- KNbO5Ti [Pnma]: HSE06+D3 magnetization M 0.00 μB/atom